- an As dangling bond (backed by three Ga) near the interface of HfO2 on GaAs(110), 0.9 Å into the GaAs from interface 1, the upper (110) face of GaAs against HfO2, Fermi level at the VBM of GaAs, against H2 molecules: r2SCAN meta-GGA (remark: one site in one model; not checked against measurements) formation energy from the H-passivated site (charge -1) -0.09 eV
- an N dangling bond (backed by three Ga) near the interface of SiO2 on the polar faces of GaN, 1.0 Å into the GaN from interface 2, the N face, (000-1), of GaN against SiO2, Fermi level at the VBM of GaN, against H2 molecules: HSE06 hybrid DFT (remark: one site in one model; not checked against measurements) formation energy from the H-passivated site (charge 0) 2.65 eV, formation energy from the H-passivated site (charge -1) 4.33 eV
- an N dangling bond (backed by three Ga) near the interface of Si3N4 on the polar faces of GaN, 1.0 Å into the GaN from interface 2, the N face, (000-1), of GaN against Si3N4, Fermi level at the VBM of GaN, against H2 molecules: r2SCAN meta-GGA (remark: one site in one model; not checked against measurements) formation energy from the H-passivated site (charge 0) 2.28 eV, formation energy from the H-passivated site (charge -1) 3.20 eV
- Si dangling bond (backed by two Si and one O) near the interface of SiO2 on Si(001) under 1.5% biaxial compression, depth 0.8 Å in Si at interface 2, EF at the Si valence-band maximum, relative to isolated H₂ molecules: r2SCAN meta-GGA (remark: one site in one model; not checked against measurements) formation energy from the H-passivated site (charge +1) 0.80 eV, formation energy from the H-passivated site (charge 0) 1.00 eV, formation energy from the H-passivated site (charge -1) 1.96 eV